Q: What does PBEsol+D3(BJ) give for Zn4SSe2Te (space group P3m1)?
A: The lowest optical-branch frequency at the BZ center (negative for an imaginary mode) is 34.14 1/cm.

Q: What does PBEsol+U give for sulvanite-type copper vanadium selenide?
A: The lowest optical-branch frequency at the BZ center (negative for an imaginary mode) is 64.01 1/cm.

Q: What does PBE give for zircon-type LuVO4 (space group I41/amd) (+4.5% uniaxial strain along [001])?
A: The lowest optical-branch frequency at the BZ center (negative for an imaginary mode) is 77.73 1/cm.

Task: estimate the GFN1-xTB (tight binding) result for α-dibismuth triselenide ((0001) biaxial strain, ε = +1.6%).
Answer: lowest optical-branch frequency at the BZ center (negative for an imaginary mode) 41.14 1/cm

Q: What does SevenNet-l3i5 (machine-learned potential) give for Li3SbTe3S (space group R3m)?
A: The lowest optical-branch frequency at the BZ center (negative for an imaginary mode) is 44.69 1/cm.

Q: What does PBEsol give for wurtzite gallium mononitride (space group P63mc)?
A: The lowest optical-branch frequency at the BZ center (negative for an imaginary mode) is 137.9 1/cm, the mean high-frequency relative permittivity is 5.846 and the n_avg (long-wavelength limit, mean over directions) is 2.418.
In the lab, GaN (P63mc) shows an electronic permittivity of 5.35 and a refractive index of 2.6 (near the band-gap wavelength).

Task: estimate the revPBE+D3(BJ) result for tetragonal bismuth(III) oxychloride.
Answer: lowest optical-branch frequency at the BZ center (negative for an imaginary mode) 59.09 1/cm

Q: What does SevenNet-l3i5 (machine-learned potential) give for HfV3O8 (space group Pm)?
A: The lowest optical-branch frequency at the BZ center (negative for an imaginary mode) is 25.95 1/cm.